{"formula": "CoNiB2", "sg": "Amm2", "xc": "r2SCAN", "remark": "without LO-TO splitting", "highest phonon wavenumber at q = 0 (without LO–TO splitting) [1/cm]": 764}
{"formula": "AcAgOSe", "sg": "P4/nmm", "xc": "r2SCAN", "remark": "without LO-TO splitting", "highest phonon wavenumber at q = 0 (without LO–TO splitting) [1/cm]": 425}